Calculated properties

the aqueous half-reaction [Mn(NH3)6]³⁺ + e⁻ ⇌ [Mn(NH3)6]²⁺ was studied in PBE0-D3(BJ)/SMD//B3LYP-D4 with 12 explicit outer waters (remark: the method's mean absolute error on like measurements is 0.19 V), where its standard half-cell reduction potential versus SHE equals 0.88 V.

the reaction Si2H6* → 2 SiH3* on Mo(110) precovered with 3.6 Br per nm² (1.12 nm² cell) was studied in optB88-vdW//rev-vdW-DF2 (remark: the same calculation in rev-vdW-DF2 missed its lab check on clean surfaces' barriers; an adsorbed state may be short-lived; only an estimate, as no saddle converged; further bonds break past the saddle; the top lies below the separated reactants or products), where its reverse reaction barrier with respect to separately adsorbed products equals 1.90 eV.